DFT results

- intermetallic Ca2Au2Pb (100) surface (space group P4/mbm, tetragonal), d_slab = 4.0 Å: PET-OMat-S (machine-learned potential) surface energy 0.71 J/m²
- niobium telluride (Nb3Te4) (space group P63/m, hexagonal), (0001) surface, d_slab = 7.3 Å: DFT-PBE work function 4.42 eV
- SnSb2Te4 (space group R-3m), sheet, 2 layers: DFT-r2SCAN electron affinity 4.23 eV
- NaLiSn4As4 (space group P2/m): PBE+rVV10L density of states within about 0.4 eV of the Fermi level 0.296 states/eV per atom
- zinc-blende cadmium selenide (110) surface, d_slab = 4.4 Å: DFT (LDA) theoretical band gap 1.76 eV; vs measured: bulk CdSe (zincblende, F-43m): band gap = 1.7 eV (300 K)
- ordered GaTe0.5Se0.5 (space group R-3m, rhombohedral): PET-OMat-S (machine-learned potential) formation energy -0.25 eV per atom
- Heusler Ni2MnIn (110) surface, d_slab = 6.3 Å: RPBE (remark: doubtful: it includes the strain energy of another functional's geometry) surface energy 1.27 J/m²
- rutile vanadium dioxide (001) surface, d_slab = 6.8 Å: WC surface energy 1.47 J/m²
- tantalum molybdenum carbide (Ta2Mo2C3) (space group Cm, monoclinic): DFT-PBE density of states within about 0.4 eV of the Fermi level 0.490 states/eV per atom
- periclase (magnesium oxide): DFT-PBEsol theoretical widest gap near the Fermi level 4.645 eV, theoretical gap between filled and empty levels 4.645 eV; vs measured: band gap = 7.8 eV (rock-salt, approximate)
- lead mercury telluride (PbHgTe2) (space group P3m1, trigonal): rev-vdW-DF2 volume 38.6 Å³ per atom
- titanium dioxide (TiO2) (space group Imma, orthorhombic), neutral point defect Va_Ti, biaxially strained by +3% in the (100) plane, cell of 30 atoms: DFT-PBEsol (remark: doubtful) net spin moment of the cell 4 μB, largest spin moment on one atom 0.473 μB